formula	case	theory	shortest bond from adsorbate Cl to surface Ge [Å]	shortest bond from adsorbate Ga to surface Ge [Å]	largest change in Ga-Cl bond length on adsorption [Å]
adsorbed GaCl3 on unpassivated Ge(100) with a p(2×2) buckled-dimer reconstruction	coverage 0.78 per nm², intact	r2SCAN+rVV10	2.41	2.41	0.343